DFT results

crystal & symmetry & case & theory & volume [Å³ per atom] \\
\hline
V4CN3 & Pm-3m & -3.6% uniaxial strain along [001] & r²SCAN & 8.5 \\
Pd2GeSi & Pmn21 & +1.5% biaxial strain in the (001) plane & DFT-LDA & 15.2 \\